First-principles data

Calculations on aqueous [Cu(H2P2O7)(H2O)5] (octahedral, doublet, ligand bound by 1 phosphoryl O, protonated at phosphoryl O ×2; ligand, in any protonation state: pyrophosphate) with ωB97M-V/SMD//B3LYP-D4 with no outer waters yield a Wiberg bond order from Cu to the ligand's phosphoryl O of 0.22, a WBI_min(Cu–OH2) of 0.06 and a largest Wiberg index between copper and any aqua ligand of 0.18.